formula & space group & method & result \\
\hline
Ag1 P1 S1 & Pnma & r2SCAN & S quadrupolar coupling constant C$_{Q}$ (absolute value) 29.8 MHz; maximum sulfur nuclear quadrupole resonance (NQR) frequency 15.2 MHz \\
C$_{12}$H$_{12}$GdNaO$_{12}$ & C222$_{1}$ & r2SCAN+rVV10 & Gd quadrupolar coupling constant C$_{Q}$ (absolute value) 225 MHz; maximum gadolinium nuclear quadrupole resonance (NQR) frequency 125 MHz \\